DFT results

At the DD-PBE0 on HSE06 geometries level, a rhodium interstitial defect (Rh_i) in gallium mononitride (GaN) (charge +2, spin 1/2, about Cs symmetry, nucleus: Ga with 4 N at 1.94 Å, 4.19 Å from the atom with the most spin) shows an e²qQ/h for ⁶⁹Ga of 11.9 MHz and a Voronoi spin population of the atom of 0.025 electrons.